Formula, Symmetry, Functional, "Mean free path of electrons at 300 K in r2SCAN, with any correction for spin-orbit coupling [nm]", "Phonon-limited resistivity at 300 K in r2SCAN, with any correction for spin-orbit coupling [μΩ cm]"
orthorhombic ScCa₂O₃, Immm, "phonons alone in r²SCAN, at 300 K", 6.9, 23.78